* W<sub>2</sub>IrNi (No. 25), +1.5% uniaxial strain along [100]: HSE12s density of states within about 0.2 eV of the Fermi level 0.493 states/eV per atom, mean Fermi velocity 5.369 10⁵ m/s, energy relative to the unstrained cell 4.459 meV/atom, uniaxial stress, positive in tension 6.794 GPa